| compound | symmetry | system | theory | remark | result |
|---|---|---|---|---|---|
| HfTi2S6 | P-31m | - | LDA | without LO-TO splitting | highest zone-center phonon frequency 362 cm-1 |
| Ti2Pt2Ni2InAl | P-4m2, No. 115 | - | r2SCAN+rVV10 | - | volume 14.5 Å³/atom |
| MgZnSn2O6 | Imm2 | - | rigid-ion Morse (force field) | doubtful: it relaxed to a cell whose proportions differ from the given one's by over 8% | volume 16.7 Å³/atom |
| Hg3ZnSTe3 | R3m, No. 160 | - | Stillinger-Weber (force field) | - | elastic constant C44 15.08 GPa; Poisson's ratio (Hill average) 0.347; longitudinal speed of sound in a polycrystal 3.094 km/s; transverse speed of sound in a polycrystal 1.499 km/s; elastic Debye temperature 161.5 K |
| SrPdNi4 | P-6m2 | - | r²SCAN | - | calculated band gap 0.00 eV |
| YSc2Rh3 | P4/mmm | - | PBEsol | - | phonon-limited resistivity at 300 K 5.5 μΩ cm |
| SnSiGe2 | R3m | -1.5% biaxial strain in the (0001) plane | r²SCAN | doubtful: the gap is so narrow that the bands may be crossed or inverted | calculated smallest direct gap 0.031 eV |
| Pb2Hg4STe5 | P3m1, No. 156 | - | SOGGA | - | volume 35.4 Å³/atom |
| Mg4Sc4ZnNi | Cmmm | - | PBEsol | - | density of states within about 0.2 eV of the Fermi level 0.811 states/eV per atom; shear modulus (Hill average) 27.66 GPa; Young's modulus (Hill average) 71.20 GPa; Poisson's ratio (Hill average) 0.287; longitudinal speed of sound in a polycrystal 5.312 km/s; transverse speed of sound in a polycrystal 2.904 km/s |
| K2ScTlI6 | R3, No. 146 | - | r²SCAN | - | volume 45.3 Å³/atom |
| Ba2ZrTaO6 | P4/mmm, No. 123 | - | r2SCAN+D3(BJ) | - | calculated band gap 0.00 eV |
| Ru2CuAl6 | P-3m1, No. 164 | - | PBEsol | - | elastic constant C33 161.0 GPa; elastic constant C44 38.27 GPa; Poisson's ratio (Hill average) 0.348; longitudinal speed of sound in a polycrystal 5.945 km/s; transverse speed of sound in a polycrystal 2.868 km/s; elastic Debye temperature 379.0 K |
| MnPt7 | Fm-3m | - | MACE-MPA-0 (machine-learned potential) | not the ground state | shear modulus (Hill average) 68.68 GPa; Young's modulus (Hill average) 188.4 GPa; elastic constant C11 308.8 GPa; elastic constant C12 211.9 GPa; elastic constant C44 86.76 GPa; Poisson's ratio (Hill average) 0.371 |
| Ca2HfZrP4 | P2/m, No. 10 | - | r²SCAN | - | lowest optical phonon at the zone centre (negative if imaginary) 88.57 cm⁻¹ |
| ZrSn2S4Se2 | P3m1, No. 156 | under uniaxial strain of +1.5% in the [11-20] direction | r2SCAN+D3(BJ) | - | volume 24.0 Å³/atom |
| Mo2RhAg | Pmmm | - | PET-OMat-S (machine-learned potential) | - | bulk modulus 190 GPa |